With r2SCAN0, we obtain for orthorhombic yttrium orthoferrite (space group No. 62) (based on the r²SCAN + U crystal structure) a computed smallest direct gap of 5.13 eV. When it is measured, the band gap is 2.58 eV.
With BEEF-vdW, we obtain for titanium aluminum carbide 312 MAX phase a formation energy of -0.8 eV atom⁻¹.
Calculations on ferberite (FeWO4) (space group P2/c) (on the r2SCAN+U structure) with G₀W₀@HSE06 yield a computed smallest direct gap of 2.27 eV.
With MS2, we obtain for LaNi (space group Cmcm) a formation energy of -0.2 eV atom⁻¹. As measured, it has a formation enthalpy of -49.6 kJ/mol (CrB type).